Task: estimate the DFT (r2SCAN) result for a neutral missing Zr atom (v$_{\mathrm{Zr}}$) in ordered PbZr$_{0.5}$Ti$_{0.5}$O$_3$ (space group I4mm, tetragonal) (Zr-rich).
Answer: ΔE$_f$ 12.5 eV

Task: estimate the DFT (r2SCAN) result for a neutral missing Ir atom (v$_{\mathrm{Ir}}$) in RuIr$_3$O$_8$ (space group Immm, orthorhombic) (2b site (0, 0.5, 0.5), under Ir-rich conditions).
Answer: ΔE$_f$ 3.7 eV

Task: estimate the DFT (r2SCAN) result for a neutral O vacancy in CaZrSi2O7 (space group C2) (site 2b at 0 0.23 0.5, O-rich).
Answer: ΔE$_f$ 6.0 eV

Task: estimate the DFT (r2SCAN) result for a neutral missing W atom (v$_{\mathrm{W}}$) in D03 Ta$_3$W (W-rich).
Answer: ΔE$_f$ 4.0 eV

Task: estimate the DFT (r2SCAN) result for a neutral missing O atom (v$_{\mathrm{O}}$) in Ag$_2$Mo$_2$O$_7$ (space group P$\bar{1}$, triclinic) (O-rich chemical potentials, position 2i, (x, y, z) = (0.37, 0.99, 0.22)).
Answer: ΔE$_f$ 3.5 eV

In experiments on Mo (Im-3m), the vacancy formation energy is 3 eV (monovacancy formation enthalpy, positron annihilation).
Task: estimate the DFT (r2SCAN) result for a neutral vacancy (v$_{\mathrm{Mo}}$) in Mo (Mo-rich).
Answer: ΔE$_f$ 3.0 eV

Q: What does DFT (r2SCAN) give for a neutral Cu vacancy in Ba2Cu5F14 (space group C2/c) (site 8f at 0.04 0.36 0.64, Cu-rich)?
A: The ΔE$_f$ is 3.0 eV.

Q: What does DFT (r2SCAN) give for a neutral Ge vacancy in LaCoGe2 (space group Cmcm) (site 4c at 0 0.46 0.25, Ge-rich)?
A: The ΔE$_f$ is 1.9 eV.

Task: estimate the DFT (r2SCAN) result for a neutral Zr vacancy in ZrRhSn (space group P-62c) (Zr-rich).
Answer: ΔE$_f$ 3.1 eV

Task: estimate the DFT (r2SCAN) result for a neutral Y vacancy in Y3InC (space group Pm-3m) (Y-rich).
Answer: ΔE$_f$ 4.0 eV

Task: estimate the DFT (r2SCAN) result for a neutral missing Al atom (v$_{\mathrm{Al}}$) in Al$_2$CTe (space group I$\bar{4}$2d, tetragonal) (Al-rich).
Answer: ΔE$_f$ 4.3 eV

Q: What does DFT (r2SCAN) give for a neutral missing Al atom (v$_{\mathrm{Al}}$) in ordered Ga$_{1.75}$Al$_{0.25}$O$_3$ (space group P$\bar{1}$, triclinic) (Al-rich)?
A: The ΔE$_f$ is 13.4 eV.

Task: estimate the DFT (r2SCAN) result for a neutral missing Cr atom (v$_{\mathrm{Cr}}$) in CrP$_2$ (space group C2/m, monoclinic) (Cr-rich).
Answer: ΔE$_f$ 3.3 eV

Q: What does DFT (r2SCAN) give for a neutral Sn vacancy in ScCu4Sn (space group F-43m) (Sn-rich) (remark: ends as Cu on Sn's site beside a vacancy of Cu)?
A: The ΔE$_f$ is -0.4 eV.

Task: estimate the DFT (r2SCAN) result for a neutral missing Mn atom (v$_{\mathrm{Mn}}$) in Dy$_6$Mn$_{23}$ (space group Fm$\bar{3}$m, cubic) (32f (0.12, 0.12, 0.12), under manganese-rich growth conditions).
Answer: ΔE$_f$ 1.8 eV

Q: What does DFT (r2SCAN) give for a neutral Cu vacancy in Mg6Cu16Si7 (space group Fm-3m) (site 32f at 0.33 0.33 0.33, Cu-rich)?
A: The ΔE$_f$ is 0.6 eV.

Task: estimate the DFT (r2SCAN) result for a neutral missing N atom (v$_{\mathrm{N}}$) in Nb$_3$Cr$_3$N (space group Fd$\bar{3}$m, cubic) (N-rich).
Answer: ΔE$_f$ 3.7 eV

Task: estimate the r2SCAN+rVV10 result for a neutral missing Zn atom (v$_{\mathrm{Zn}}$) in ordered Hg$_{0.5}$Zn$_{0.5}$Te (space group I$\bar{4}$2d, tetragonal) (Zn-rich).
Answer: ΔE$_f$ 1.9 eV

Q: What does DFT (r2SCAN) give for a neutral missing Co atom (v$_{\mathrm{Co}}$) in Mn$_4$Co$_{11}$Ga$_5$ (space group R$\bar{3}$m, rhombohedral) (6c site (0, 0, 0.05), under Co-rich conditions)?
A: The ΔE$_f$ is 1.0 eV.

Q: What does r2SCAN+U give for a neutral missing Ni atom (v$_{\mathrm{Ni}}$) in Cu$_3$NiO(PO$_4$)$_2$ (space group P2$_1$/c, monoclinic) (Ni-rich)?
A: The ΔE$_f$ is 4.6 eV.

Task: estimate the DFT (r2SCAN) result for a neutral missing F atom (v$_{\mathrm{F}}$) in Ba$_3$Al$_2$F$_{12}$ (space group Pnnm, orthorhombic) (4g site at (0.04, 0.86, 0), under F-rich conditions).
Answer: ΔE$_f$ 6.7 eV

Task: estimate the DFT (r2SCAN) result for a neutral Al vacancy in YCu4Al8 (space group I4/mmm) (site 8j at 0.28 0.5 0, Al-rich).
Answer: ΔE$_f$ 0.6 eV

Q: What does r2SCAN+rVV10 give for a neutral missing Na atom (v$_{\mathrm{Na}}$) in Na$_3$SbSe$_3$ (space group P2$_1$3, cubic) (under Na-rich growth conditions, 4a site at x = 0.08, y = 0.08, z = 0.08)?
A: The ΔE$_f$ is 3.0 eV.

Q: What does DFT (r2SCAN) give for a neutral missing O atom (v$_{\mathrm{O}}$) in Sr$_5$CaO$_6$ (space group C2/m, monoclinic) (8j, frac. coords. 0.24 0.34 0.75, μ_O at the O-rich limit)?
A: The ΔE$_f$ is 6.9 eV.

Q: What does DFT (r2SCAN) give for a neutral missing S atom (v$_{\mathrm{S}}$) in Cu$_2$Cr$_3$HfS$_8$ (space group Pmna, orthorhombic) (4h position, fractional coordinates 0, 0.49, 0.75, under sulfur-rich conditions)?
A: The ΔE$_f$ is 2.1 eV.

Task: estimate the DFT (r2SCAN) result for a neutral missing Ag atom (v$_{\mathrm{Ag}}$) in IrAg$_2$Zn$_3$ (space group Cmmm, orthorhombic) (under Ag-rich growth conditions, 2a site at x = 0, y = 0, z = 0).
Answer: ΔE$_f$ 0.4 eV

Task: estimate the DFT (r2SCAN) result for a neutral missing O atom (v$_{\mathrm{O}}$) in BaO$_3$ (space group Aea2, orthorhombic) (under O-rich growth conditions, 4a site at x = 0, y = 0, z = 0.47).
Answer: ΔE$_f$ 0.1 eV

Task: estimate the r2SCAN+rVV10 result for a neutral missing Se atom (v$_{\mathrm{Se}}$) in TlGdSe$_2$ (space group R$\bar{3}$m, rhombohedral) (Se-rich).
Answer: ΔE$_f$ 4.4 eV

Q: What does r2SCAN+rVV10 give for a neutral Te vacancy in HfTe3 (space group P21/m) (site 2e at 0.07 0.25 0.83, Te-rich)?
A: The ΔE$_f$ is 0.5 eV.

Task: estimate the DFT (r2SCAN) result for a neutral missing Tm atom (v$_{\mathrm{Tm}}$) in Tm$_3$PbC (space group Pm$\bar{3}$m, cubic) (Tm-rich).
Answer: ΔE$_f$ 1.6 eV

Task: estimate the r2SCAN+rVV10 result for a neutral S vacancy in BaAu2S2 (space group I41/amd) (S-rich).
Answer: ΔE$_f$ 2.3 eV

Q: What does DFT (r2SCAN) give for a neutral missing O atom (Va$_{\mathrm{O}}$) in cubic ZrV$_2$O$_7$ (space group Pa$\bar{3}$, cubic) (24d site (0.06, 0.71, 0.41), O-rich conditions)?
A: The ΔE$_f$ is 4.9 eV.